{"compound": "full-Heusler Co2FeAl", "system": "+2.4% biaxial strain in the (110) plane", "method": "PET-OMat-S (machine-learned potential)", "energy relative to the unstrained structure [meV per atom]": 15.34, "average in-plane stress (tensile positive) [GPa]": 8.436}
{"compound": "AgCdInSe3", "space_group": "Cc", "method": "SevenNet-l3i5+D3(BJ) (machine-learned potential)", "K_0 [GPa]": 49}